First-principles data

r2SCAN run on Al₂BPAs₂ in P3m1, Cd dopant on an Al site (CdAl) (next to 3 As and 1 P), substitution level 1/8 finished: lattice parameter a = 3.740 Å, c-axis lattice parameter = 9.578 Å, average of the 4 shortest interatomic distances from the doping site = 2.521 Å, relative change in volume per atom = 0.999 %
r2SCAN run on phi-AgIn2 in I4/mcm, Ni substituting for In, 1 in 16 finished: substitutional energy = 0.67 eV
r²SCAN+SOC run on Mg₄PdBi in C2/c (remark: doubtful: it includes the strain energy of another functional's geometry) finished: formation energy = -0.33 eV per atom
HSE06 run on Y₃RuAl₃Sn₂ in P31m, neutral Ru-on-Al antisite defect (RuAl), 27-atom simulation cell finished: electronic DOS in a window of about ±0.4 eV centered on the Fermi energy = 0.287 states/eV per atom
GAM run on In3Ga3AsSb5 in P3m1, neutral In vacancy (site 1 of 3), 36-atom cell (remark: doubtful: the moment doesn't fit the electron count, so bands are partly filled on this k-mesh) finished: net magnetic moment of the simulation cell (spin only) = 0.836 μB, max. atomic spin moment ms = 0.148 μB
PBEsol+SOC run on Fe₅Co₃ (100) surface in I4/mmm, 4.0 Å thick layer finished: magnetic moment = 2.39 μ_B/atom
LDA run on W2Ru2CoPdSi6 in Fmm2 finished: electronic DOS in a window of about ±0.4 eV centered on the Fermi energy = 0.368 states/eV per atom
r2SCAN run on Cd₃B₂O₆ in P1̄, neutral O vacancy defect (VO) (site 3 of 6), 44-atom cell, chemical potentials of the pure elements finished: formation energy = 5.15 eV
PET-OMat-S (machine-learned potential) run on germanium carbide in Cmc2₁ finished: volume per atom = 12.2 Å³/atom
r2SCAN run on SrGa₅ in P6/mmm finished: volume per atom = 20.9 Å³/atom
LDA run on Ba₄Mg₃ (101) surface in I4/mmm, 4.2 Å thick layer finished: electronic DOS in a window of about ±0.2 eV centered on the Fermi energy = 1.132 states/eV per atom
BEEF-vdW run on AgBrCl, sheet (remark: doubtful) finished: work function = 6.58 eV
r2SCAN run on Cs₂CdAsH in P2₁/m finished: minimum atomic pair distance r_min = 1.887 Å
HSE12 run on Sn2MnTe4 in C2/m, (100) surface, 13.5 Å film (remark: doubtful: this k-mesh is coarse for a metal) finished: work function = 4.73 eV
SevenNet-l3i5 (machine-learned potential) run on V3GaC in Cmcm finished: volume per atom = 12.1 Å³/atom
HSE06 run on LiVSe₂ (112̄0) surface in R3m, 10.1 Å thick layer finished: surface energy = 0.59 J/m2
MS-B86bl run on MoPt₂SeS₄Te in P1 (remark: doubtful) finished: mh* (harmonic average over directions) = 0.893 m₀
EV93 run on nickel tantalate (001) surface in P4₂/mnm, 18.0 Å thick layer finished: calculated band gap = 0.85 eV
GAM run on BaYIn₂ (110) surface in P4/mmm, 8.3 Å thick layer finished: electronic DOS in a window of about ±0.2 eV centered on the Fermi energy = 0.854 states/eV per atom
r2SCAN run on Sr3Ca3V4O14 in Cmmm finished: formation energy = -3.02 eV per atom
HSE06 run on MgPtPdAl (110) surface in F4̄3m, 4.4 Å thick layer finished: calculated band gap = 0.00 eV
LDA run on PtOF₂, Cl dopant on a F site (ClF) (2-fold site) in a sheet, substitution level 1/16 (remark: doubtful) finished: electron affinity = 7.82 eV
PBEsol run on UHg₂ (101̄0) surface in P6/mmm, 13.2 Å thick layer finished: mean nearest-neighbor separation = 2.945 Å, extent of the slab's atomic coordinates along the surface normal = 11.96 Å, minimum atomic pair distance r_min = 2.940 Å
HSEsol run on LaC₈ (101̄1) surface in P6/mmm, 9.5 Å thick layer (remark: doubtful: it includes the strain energy of another functional's geometry) finished: surface energy = 1.75 J/m2
r2SCAN run on Zr₈C₄O in P4̄m2 finished: lattice parameter a = 4.634 Å, c-axis lattice parameter = 9.587 Å
HSE06 run on YGaAl2N4 in Pm, neutral N vacancy (next to 1 Al, 2 Ga and 1 Y), 32-atom cell, from the pure elements finished: formation energy = 3.05 eV
HSE06 run on CsNaHgTe₂ (100) surface in I4̄m2, 11.9 Å thick layer finished: electron affinity = 3.38 eV
r2SCAN run on Mo₂S₂SeTe, 2D slab finished: lattice parameter a = 3.309 Å, unit cell dimension b = 5.705 Å, out-of-plane distance between the outermost atoms = 3.516 Å
PET-OMAD-S (machine-learned potential) run on TiNb₂Sn in P4₂/mmc, Zr dopant on a Nb site (ZrNb), substitution level 1/16 finished: substitutional energy = -0.15 eV
MACE-MPA-0 (machine-learned potential) run on Nb₂Ru₇Al₅ in P2/m, neutral Ru vacancy defect (VRu) (site 1 of 4), 28-atom cell, chemical potentials of the pure elements finished: formation energy = 1.90 eV
HISS run on CdHg₂Zn₂Se₅ (100) surface in Imm2, 6.2 Å thick layer finished: VBM depth below vacuum = 5.98 eV
r2SCAN run on Ba₂TlPCl₂ in P6̄m2, neutral Tl-on-Ba antisite defect (TlBa), 24-atom simulation cell finished: net magnetic moment of the simulation cell (spin only) = 1 μB, max. atomic spin moment ms = 0.092 μB